Crystal, Case, Theory, Remark, Φ_bare [eV]
uncoated θ-TaN(0001) whose outermost layer is Ta, "ordered monolayer of the amine C6H7N (R-NH2 → RNH2*, R = phenyl), Γ = 3.84 molecules nm⁻², 2/cell", optB88-vdW on rev-vdW-DF2 geometries, not checked against measurements; noisy by about 0.05 eV, 5.26
(111) face of bare iridium, "ordered monolayer of the thiol C11H25NS (R-SH → RS* + ½ H2, R = 11-aminoundecyl), Γ = 4.49 molecules nm⁻², 2/cell", rev-vdW-DF2, not checked against measurements, 5.78
(111) face of bare gold, "ordered monolayer of the thiol C11H22S (R-SH → RS* + ½ H2, R = undec-10-enyl), Γ = 4.58 molecules nm⁻², 1/cell", optB88-vdW on rev-vdW-DF2 geometries, not checked against measurements; noisy by about 0.05 eV; without the herringbone reconstruction, 5.46
(111) face of bare silver, "ordered monolayer of the phosphonic acid C6H7O3P (R-PO(OH)2 → RPO3* + H2, R = phenyl), Γ = 4.63 molecules nm⁻², 2/cell", optB88-vdW on rev-vdW-DF2 geometries, not checked against measurements; noisy by about 0.05 eV, 4.79
pristine NiAl(110), "ordered monolayer of the thiol C11H24S (R-SH → RS* + ½ H2, R = undecyl), Γ = 3.46 molecules nm⁻², 2/cell", optB88-vdW on rev-vdW-DF2 geometries, not checked against measurements; noisy by about 0.05 eV, 4.88
(111) face of bare platinum, "ordered monolayer of the thiol C7H8S (R-SH → RS* + ½ H2, R = benzyl), Γ = 5 molecules nm⁻², 2/cell", optB88-vdW on rev-vdW-DF2 geometries, not checked against measurements; noisy by about 0.05 eV, 5.98
"bare WC(0001), ending in W", "ordered monolayer of the thiol C8H18S (R-SH → RS* + ½ H2, R = octyl), Γ = 5.47 molecules nm⁻², 2/cell", optB88-vdW on rev-vdW-DF2 geometries, not checked against measurements; noisy by about 0.05 eV, 5.08
(110) face of bare copper, "ordered monolayer of the carboxylic acid C9H18O2 (R-COOH → RCOO* + ½ H2, R = octyl), Γ = 4.46 molecules nm⁻², 2/cell", optB88-vdW on rev-vdW-DF2 geometries, not checked against measurements; noisy by about 0.05 eV, 4.74
(111) face of bare aluminum, "ordered monolayer of the alkyne C12H5F17 (R-C≡CH → RCC* + ½ H2, R = 1H,1H,2H,2H-perfluorodecyl), Γ = 3.63 molecules nm⁻², 1/cell", rev-vdW-DF2, not checked against measurements, 4.27
pristine RuAl(110), "ordered monolayer of the carboxylic acid C7H5F9O2 (R-COOH → RCOO* + ½ H2, R = 1H,1H,2H,2H-perfluorohexyl), Γ = 2.28 molecules nm⁻², 2/cell", optB88-vdW on rev-vdW-DF2 geometries, not checked against measurements; r2SCAN+rVV10's magnetism here may be an artefact; noisy by about 0.05 eV, 4.93
(111) face of bare nickel, "ordered monolayer of the phosphonic acid C8H19O3P (R-PO(OH)2 → RPO3* + H2, R = octyl), Γ = 3.21 molecules nm⁻², 1/cell", optB88-vdW on rev-vdW-DF2 geometries, not checked against measurements; noisy by about 0.05 eV, 5.39
bare β-Mo2N(001), "ordered monolayer of the thiol C8H18S (R-SH → RS* + ½ H2, R = octyl), 3.69 molecules per nm², 2 per cell", r²SCAN+rVV10 on rev-vdW-DF2 geometries, not checked against measurements; r2SCAN+rVV10's magnetism here may be an artefact, 3.80
(110) face of bare niobium, "ordered monolayer of the carboxylic acid C19H38O2 (R-COOH → RCOO* + ½ H2, R = octadecyl), Γ = 5.21 molecules nm⁻², 2/cell", rev-vdW-DF2, not checked against measurements, 4.68
(110) face of bare tantalum, "ordered monolayer of the carboxylic acid C7H5F9O2 (R-COOH → RCOO* + ½ H2, R = 1H,1H,2H,2H-perfluorohexyl), Γ = 3.72 molecules nm⁻², 2/cell", BEEF-vdW on rev-vdW-DF2 geometries, not checked against measurements, 5.01
(0001) face of bare ruthenium, "ordered monolayer of the carboxylic acid C12H22O2 (R-COOH → RCOO* + ½ H2, R = undec-10-enyl), Γ = 4.54 molecules nm⁻², 2/cell", optB88-vdW on rev-vdW-DF2 geometries, not checked against measurements; noisy by about 0.05 eV, 5.32
(110) face of bare tungsten, "ordered monolayer of the phosphonic acid C11H26NO3P (R-PO(OH)2 → RPO3H* + ½ H2, R = 11-aminoundecyl), Γ = 4.04 molecules nm⁻², 2/cell", optB88-vdW on rev-vdW-DF2 geometries, not checked against measurements; noisy by about 0.05 eV, 5.07
bare TiC(100), "ordered monolayer of the thiol C6H6S (R-SH → RS* + ½ H2, R = phenyl), 3.06 molecules per nm², 2 per cell", optB88-vdW on rev-vdW-DF2 geometries, not checked against measurements; noisy by about 0.05 eV, 4.70
bare Re(0001), "ordered monolayer of the carboxylic acid C11H5F17O2 (R-COOH → RCOO* + ½ H2, R = 1H,1H,2H,2H-perfluorodecyl), 2.54 molecules per nm², 1 per cell", optB88-vdW on rev-vdW-DF2 geometries, not checked against measurements; noisy by about 0.05 eV, 5.26
bare Rh(111), "ordered monolayer of the carboxylic acid C13H10O2 (R-COOH → RCOO* + ½ H2, R = biphenyl-4-yl), 3.22 molecules per nm², 1 per cell", optB88-vdW on rev-vdW-DF2 geometries, not checked against measurements; noisy by about 0.05 eV, 5.46
"bare tetragonal W2N(001), of the β-Mo2N type", "ordered monolayer of the phosphonic acid C4H11O3P (R-PO(OH)2 → RPO3H* + ½ H2, R = butyl), 3.64 molecules per nm², 2 per cell", rev-vdW-DF2, not checked against measurements, 4.23
pristine RuO2(110), "ordered monolayer of the alcohol C4H10O (R-OH → RO* + H*, R = butyl, H* on a surface anion), Γ = 2.55 molecules nm⁻², 1/cell", BEEF-vdW on rev-vdW-DF2 geometries, not checked against measurements; r2SCAN+rVV10's magnetism here may be an artefact, 5.78